DFT results

Crystal; Symmetry; System; Functional; Remark; Result; experimental value
triclinic CuAsO2; P-1; sheet, 2-layer; LDA+U; -; IP 5.18 eV; -
triclinic ordered In0.125Ga0.375Al0.5N; P1; -; r²SCAN; -; "lattice parameter along the a axis 3.185 Å; b 5.530 Å; cell length c 10.83 Å"; -
TiMo4S8Se2; -; sheet; HSE06; doubtful; IP 5.96 eV; -
tetragonal calcium gold copper germanide Ca2AuCu3Ge4; P-4m2; neutral calcium monovacancy, 30-atom host supercell, chemical potentials taken from the elemental phases; r²SCAN; -; formation energy 3.66 eV; -
cubic double perovskite Sr2AlNbO6; -; mercury dopant on an aluminum site, 1/4 substitution; AM05; doubtful; computed largest spacing between adjacent energy levels near the Fermi level 2.013 eV; -
monoclinic Ti-Ta-Nb compound TiTaNb3; C2/m; -; PBEsol; -; mean atomic volume 17.3 Å³/atom; -
tetragonal barium manganese iron phosphide BaMnFeP2; I-4m2; sulfur dopant on a phosphorus site, 1/10 substitution; r²SCAN; doubtful; substitutional energy -0.55 eV; -
monoclinic Pd-Cu-In compound Pd4CuIn; C2/m; -; BEEF-vdW; -; density of states within about 0.4 eV of the Fermi energy 0.515 states/eV per atom; -
Pd8Sn; I4/mmm; (110) surface, 5.9 Å film; vdW-DF-C09; -; E_surf 2.16 J/m^2; -
hexagonal Ru-Co compound Ru7Co(11-20) surface; P-6m2; 6.7 Å thin film; HSE06; doubtful: it includes the strain energy of another functional's geometry; E_surf 3.11 J/m^2; -
orthorhombic SrTeO4(001) surface; Pbcn; 7.6 Å thin film; TASK; -; IP 6.77 eV; -
trigonal ruthenium iridium oxide Ru2IrO6(10-11) surface; P-3m1; 11.2 Å thin film; r²SCAN; -; E_surf 0.94 J/m^2; -
Y4Rh3Au; P4/mmm; neutral Y-on-Rh antisite (site 2 of 2), 32-atom cell, from the pure elements; optB88-vdW; doubtful: it includes the strain energy of another functional's geometry; formation energy 3.37 eV; -
monoclinic Ta-Ti-Ni compound TaTiNi10; C2/m; -; SevenNet-0 (machine-learned potential); -; mean atomic volume 11.5 Å³/atom; -
orthorhombic Li-Ca-Bi compound LiCaBi(001) surface; Pnma; 12.6 Å thin film; HSE06; doubtful: it includes the strain energy of another functional's geometry; E_surf 0.71 J/m^2; -
cubic Ti6CSb2; Fm-3m; -; HSE12s; -; computed E_gap 0.00 eV; -
tetragonal cesium platinum chloride Cs2PtCl4; P4/mmm; neutral cesium monovacancy, 28-atom host supercell, chemical potentials taken from the elemental phases; PBEsol; -; formation energy 4.34 eV; -
tetragonal Hf-Zr-Mo-Zn compound HfZrMoZn; P4mm; titanium dopant on a zirconium site, 1/8 substitution; PBEsol; -; substitutional energy 0.06 eV; -
orthorhombic AgAlSSe; I2_12_12_1; germanium dopant on an aluminum site, 1/8 substitution; LDA; doubtful: it includes the strain energy of another functional's geometry; substitutional energy 2.59 eV; -
tetragonal Ba2LaCo2TaO8; P4/mmm; neutral oxygen monovacancy (next to 1 Ta), supercell of 28 atoms; HSE06; -; "net spin magnetization integrated over the cell 9.809 μB; largest on-site spin moment 2.614 μB"; -
hexagonal U-Au-Sn compound UAuSn; P6_3/mmc; -; PBEsol; -; "lattice parameter along the a axis 5.022 Å; cell length c 5.764 Å; ρ_calc 14.61 g cm⁻³; mean nearest-neighbor separation 2.882 Å; shortest nearest-neighbor distance 2.882 Å"; a = 4.717, c = 7.208 Å (CaIn2 type)
tetragonal dysprosium copper antimonide DyCuSb2(100) surface; P4/nmm; 4.3 Å thin film; PBEsol; -; E_surf 0.78 J/m^2; -
La3ScZn4; P4/mmm; (110) surface, 12.3 Å film; HSE06; -; density of states within about 0.2 eV of the Fermi energy 0.727 states/eV per atom; -
triclinic ordered In0.125Ga0.75Al0.125P; P1; neutral gallium monovacancy (site 2 of 6), supercell of 32 atoms; r²SCAN; -; "computed largest spacing between adjacent energy levels near the Fermi level 0.346 eV; computed energy gap between occupied and unoccupied states 0.000 eV"; -